Calculated properties

| compound | functional | remark | result |
|---|---|---|---|
| amorphous 75HfO2-25TiO2 (mol%) | r²SCAN+rVV10 | a learned potential made the glass; this method failed its lab check; its conductivities tend to be low | Allen-Feldman thermal conductivity at 600 K 1.04 W/m-K |
| amorphous 43.7Al2O3-41.3SiO2-15.1P2O5 (mol%) | r²SCAN+rVV10 | a learned potential made the glass; this method failed its lab check; its conductivities tend to be low | Allen-Feldman thermal conductivity at 600 K 1.20 W/m-K |
| a-Ge39Sb23S38 | r²SCAN+rVV10 | a learned potential made the glass; this method failed its lab check; its conductivities tend to be low | Allen-Feldman thermal conductivity at 600 K 0.204 W/m-K |
| amorphous Zr35Te65 oxide | r²SCAN+rVV10 | a learned potential made the glass; this method failed its lab check; its conductivities tend to be low | Allen-Feldman thermal conductivity at 100 K 0.312 W/m-K; Allen-Feldman thermal conductivity at 150 K 0.415 W/m-K; Allen-Feldman thermal conductivity at 200 K 0.488 W/m-K; Allen-Feldman thermal conductivity at 250 K 0.541 W/m-K; Allen-Feldman thermal conductivity at 400 K 0.628 W/m-K; Allen-Feldman thermal conductivity at 500 K 0.656 W/m-K |
| amorphous 61SiO2-18.8Al2O3-11Li2O-9.1BaO (mol%) | r²SCAN+rVV10 | a learned potential made the glass; this method failed its lab check; its conductivities tend to be low | Allen-Feldman thermal conductivity at 100 K 0.435 W/m-K; Allen-Feldman thermal conductivity at 150 K 0.626 W/m-K; Allen-Feldman thermal conductivity at 200 K 0.761 W/m-K; Allen-Feldman thermal conductivity at 250 K 0.858 W/m-K; Allen-Feldman thermal conductivity at 400 K 1.03 W/m-K; Allen-Feldman thermal conductivity at 500 K 1.08 W/m-K |
| a-Si0.9Ba0.1O0.671N0.82 | r²SCAN+rVV10 | a learned potential made the glass; this method failed its lab check; its conductivities tend to be low | Allen-Feldman thermal conductivity at 600 K 1.24 W/m-K |
| amorphous 40.8B2O3-25.4GeO2-25.4SiO2-8.5ZnO (mol%) | r²SCAN+rVV10 | a learned potential made the glass; the cells have voids; this method failed its lab check; its conductivities tend to be low | Allen-Feldman thermal conductivity at 600 K 0.613 W/m-K |
| amorphous Hf69Lu24Zr7 oxide | r²SCAN+rVV10 | a learned potential made the glass; this method failed its lab check; its conductivities tend to be low | Allen-Feldman thermal conductivity at 100 K 0.396 W/m-K; Allen-Feldman thermal conductivity at 150 K 0.541 W/m-K; Allen-Feldman thermal conductivity at 200 K 0.652 W/m-K; Allen-Feldman thermal conductivity at 250 K 0.733 W/m-K; Allen-Feldman thermal conductivity at 400 K 0.862 W/m-K; Allen-Feldman thermal conductivity at 500 K 0.902 W/m-K |
| amorphous 90HfO2-10ZrO2 (mol%) | r²SCAN+rVV10 | a learned potential made the glass; this method failed its lab check; its conductivities tend to be low | Allen-Feldman thermal conductivity at 600 K 1.04 W/m-K |
| a-As27Ge5Se68 | r²SCAN+rVV10 | a learned potential made the glass; this method failed its lab check; its conductivities tend to be low | Allen-Feldman thermal conductivity at 600 K 0.141 W/m-K |
| a-Ge24S50Te26 | r²SCAN+rVV10 | a learned potential made the glass; this method failed its lab check; its conductivities tend to be low | Allen-Feldman thermal conductivity at 100 K 0.124 W/m-K; Allen-Feldman thermal conductivity at 150 K 0.135 W/m-K; Allen-Feldman thermal conductivity at 200 K 0.141 W/m-K; Allen-Feldman thermal conductivity at 250 K 0.144 W/m-K; Allen-Feldman thermal conductivity at 400 K 0.149 W/m-K; Allen-Feldman thermal conductivity at 500 K 0.150 W/m-K |
| amorphous B56Ca38Al6 oxide | r²SCAN+rVV10 | a learned potential made the glass; this method failed its lab check; its conductivities tend to be low | Allen-Feldman thermal conductivity at 600 K 0.860 W/m-K |
| amorphous 69.5In2O3-30.5MgO (mol%) | r²SCAN+rVV10 | a learned potential made the glass; this method failed its lab check; its conductivities tend to be low | Allen-Feldman thermal conductivity at 600 K 0.894 W/m-K |
| amorphous Sn80In12W8 oxide | r²SCAN+rVV10 | a learned potential made the glass; this method failed its lab check; its conductivities tend to be low | Allen-Feldman thermal conductivity at 600 K 0.886 W/m-K |
| amorphous 43.9La2O3-56.1ZrO2 (mol%) | r²SCAN+rVV10 | a learned potential made the glass; this method failed its lab check; its conductivities tend to be low | Allen-Feldman thermal conductivity at 600 K 0.915 W/m-K |
| amorphous 52Ta2O5-35Ga2O3-13Nb2O5 (mol%) | r²SCAN+rVV10 | a learned potential made the glass; this method failed its lab check; its conductivities tend to be low | Allen-Feldman thermal conductivity at 100 K 0.372 W/m-K; Allen-Feldman thermal conductivity at 150 K 0.494 W/m-K; Allen-Feldman thermal conductivity at 200 K 0.578 W/m-K; Allen-Feldman thermal conductivity at 250 K 0.640 W/m-K; Allen-Feldman thermal conductivity at 400 K 0.748 W/m-K; Allen-Feldman thermal conductivity at 500 K 0.784 W/m-K |
| amorphous 63.9Al2O3-27.9SiO2-8.2SrO (mol%) | r²SCAN+rVV10 | a learned potential made the glass; this method failed its lab check; its conductivities tend to be low | Allen-Feldman thermal conductivity at 100 K 0.497 W/m-K; Allen-Feldman thermal conductivity at 150 K 0.769 W/m-K; Allen-Feldman thermal conductivity at 200 K 0.976 W/m-K; Allen-Feldman thermal conductivity at 250 K 1.13 W/m-K; Allen-Feldman thermal conductivity at 400 K 1.38 W/m-K; Allen-Feldman thermal conductivity at 500 K 1.47 W/m-K |
| amorphous 63.9Al2O3-36.1HfO2 (mol%) | r²SCAN+rVV10 | a learned potential made the glass; this method failed its lab check; its conductivities tend to be low | Allen-Feldman thermal conductivity at 100 K 0.414 W/m-K; Allen-Feldman thermal conductivity at 150 K 0.655 W/m-K; Allen-Feldman thermal conductivity at 200 K 0.846 W/m-K; Allen-Feldman thermal conductivity at 250 K 0.991 W/m-K; Allen-Feldman thermal conductivity at 400 K 1.24 W/m-K; Allen-Feldman thermal conductivity at 500 K 1.32 W/m-K |
| amorphous 75.8TiO2-24.2Al2O3 (mol%) | r²SCAN+rVV10 | a learned potential made the glass; this method failed its lab check; its conductivities tend to be low | Allen-Feldman thermal conductivity at 100 K 0.560 W/m-K; Allen-Feldman thermal conductivity at 150 K 0.860 W/m-K; Allen-Feldman thermal conductivity at 200 K 1.08 W/m-K; Allen-Feldman thermal conductivity at 250 K 1.25 W/m-K; Allen-Feldman thermal conductivity at 400 K 1.52 W/m-K; Allen-Feldman thermal conductivity at 500 K 1.60 W/m-K |
| amorphous 75Al2O3-25Sc2O3 (mol%) | r²SCAN+rVV10 | a learned potential made the glass; this method failed its lab check; its conductivities tend to be low | Allen-Feldman thermal conductivity at 600 K 1.76 W/m-K |
| amorphous 75.1SiO2-10.5Al2O3-14.4ZrO2 (mol%) | r²SCAN+rVV10 | a learned potential made the glass; the cells have voids; this method failed its lab check; its conductivities tend to be low | Allen-Feldman thermal conductivity at 100 K 0.423 W/m-K; Allen-Feldman thermal conductivity at 150 K 0.580 W/m-K; Allen-Feldman thermal conductivity at 200 K 0.689 W/m-K; Allen-Feldman thermal conductivity at 250 K 0.768 W/m-K; Allen-Feldman thermal conductivity at 400 K 0.910 W/m-K; Allen-Feldman thermal conductivity at 500 K 0.962 W/m-K |
| a-Ge34Se42Te24 | r²SCAN+rVV10 | a learned potential made the glass; this method failed its lab check; its conductivities tend to be low | Allen-Feldman thermal conductivity at 100 K 0.127 W/m-K; Allen-Feldman thermal conductivity at 150 K 0.134 W/m-K; Allen-Feldman thermal conductivity at 200 K 0.137 W/m-K; Allen-Feldman thermal conductivity at 250 K 0.139 W/m-K; Allen-Feldman thermal conductivity at 400 K 0.141 W/m-K; Allen-Feldman thermal conductivity at 500 K 0.141 W/m-K |
| amorphous C52H37Si11 at 1.723 g/cm³ | r²SCAN+rVV10 | a learned potential made the glass; this method failed its lab check; its conductivities tend to be low | Allen-Feldman thermal conductivity at 600 K 0.872 W/m-K |
| a-Sb29Ge20Si20Te31 | r²SCAN+rVV10 | a learned potential made the glass; this method failed its lab check; its conductivities tend to be low | Allen-Feldman thermal conductivity at 100 K 0.135 W/m-K; Allen-Feldman thermal conductivity at 150 K 0.141 W/m-K; Allen-Feldman thermal conductivity at 200 K 0.144 W/m-K; Allen-Feldman thermal conductivity at 250 K 0.145 W/m-K; Allen-Feldman thermal conductivity at 400 K 0.147 W/m-K; Allen-Feldman thermal conductivity at 500 K 0.147 W/m-K |